Computed values

ilmenite-type CdSnO3, Ca_Sn, 1 out of 8
functional: PBEsol0
calculated maximum bandgap in the neighbourhood of the Fermi energy: 1.919 eV
calculated occupied-unoccupied gap: 0.901 eV
net spin magnetisation per cell: 2 μB
largest atomic spin magnetic moment: 0.291 μB
experiment: undoped CdSnO3 (ilmenite, R-3): band gap 3.07 eV

ordered Ba1.5Sr0.5RhH5 (Pmm2)
functional: PET-OMat-S (machine-learned potential)
K0: 35 GPa

Y2SnC (R-3m), (11-20) surface, 3.6 Å film
functional: SOGGA
remark: doubtful: it includes the strain energy of another functional's geometry
γ_surf: 1.18 J/m^2

ZnGa2S2TeSe (P1)
functional: HSE06 hybrid DFT
calculated Eg: 2.47 eV

CaAgGe2 (010) (P21/m), 8.5 Å thick film
functional: r²SCAN+SOC
DOS near EF (about ±0.2 eV): 0.434 states/eV per atom

ordered CdS0.8Te0.2 (100) (I-4m2), 4.2 Å thick film
functional: DFT (PBEsol)
E_vac − E_VBM: 5.29 eV

CaRh6As4 (P-6m2), neutral As vacancy (6-fold site), 33-atom cell
functional: HSE06 hybrid DFT
DOS near EF (about ±0.4 eV): 0.322 states/eV per atom

Mo3MnAl2C2 (P3m1)
functional: DFT (PBEsol)
cell parameter a: 2.966 angstrom
cell parameter along the c axis: 13.09 angstrom
density ρ: 7.003 g/cm³
average nearest-neighbor distance: 2.213 angstrom
shortest interatomic distance: 1.941 angstrom

YAgSe2 (P-3m1)
functional: r2SCAN meta-GGA
electron band mass: 0.63 m0

Si3As4 (P-43m), Sn_As, 1 out of 16
functional: DFT (PBEsol)
ΔE_sub: 0.87 eV

Y4PdAg2Ga (10-10) (R-3m), 7.2 Å thick film
functional: r²SCAN+D3(BJ)+SOC
DOS near EF (about ±0.2 eV): 0.680 states/eV per atom

NbAu2 (P6/mmm), Sb_Au, 1 out of 18
functional: r²SCAN+rVV10
DOS near EF (about ±0.4 eV): 0.587 states/eV per atom

SeS2 (P1), I_S (site 1 of 4), 12.5% I substitution
functional: r²SCAN+D3(BJ)
remark: doubtful: the cells may differ in a second way, such as a distortion that only some of them made, so their differences needn't come from the stated change
doped-site bond distance d_avg, averaged over the 2 nearest neighbours: 2.840 angstrom

OsSi2 (Cmce), Mn_Os (site 2 of 2), 1 out of 8
functional: PET-OMat-S (machine-learned potential)
ΔE_sub: 0.43 eV

HfNiGe2 (100) (P4/nmm), 9.5 Å thick film
functional: DFT (PBEsol)
DOS near EF (about ±0.2 eV): 0.617 states/eV per atom

YIr4B4 (P42/n), S_B, 1 out of 16
functional: DFT-LDA
DOS near EF (about ±0.4 eV): 0.327 states/eV per atom

TiPo (10-10) (P63/mmc), 6.5 Å thick film
functional: HSE06 hybrid DFT
electron work function: 3.95 eV

Sc4CoSb (C2/c), neutral Sb-on-Sc antisite (13-fold site), 24-atom cell, from the pure elements
functional: HSE06 hybrid DFT
remark: doubtful: it includes the strain energy of another functional's geometry
defect formation enthalpy ΔHf: -2.07 eV

U2PN2 (I4/mmm)
functional: r2SCAN meta-GGA
volume per atom: 16.6 Å^3/atom

CuMnTe2 (P-4m2), neutral Cu_Mn, pure-element reservoirs, 32-atom supercell
functional: DFT (PBEsol)
defect formation enthalpy ΔHf: -0.04 eV

RuCo2Al3 (110) (P4/mmm), 8.2 Å thick film
functional: r2SCAN meta-GGA
remark: doubtful: the cells may be in different spin or electronic states, so their differences needn't come from the stated change
electron work function: 4.80 eV

ScGeSe (P4/nmm), neutral Se_i, pure-element reservoirs, 24-atom supercell
functional: HSE06 hybrid DFT
remark: doubtful: it includes the strain energy of another functional's geometry
defect formation enthalpy ΔHf: 1.00 eV

TaRh2Al (110) (P4/mmm), 6.1 Å thick film
functional: HSE06 hybrid DFT
remark: doubtful: it includes the strain energy of another functional's geometry
γ_surf: 2.57 J/m^2

BaCe2ZnS5 (I4/mcm), neutral Ba_Ce, cell size N_atoms = 36
functional: DFT (PBEsol)
net spin magnetisation per cell: 6 μB
largest atomic spin magnetic moment: 0.809 μB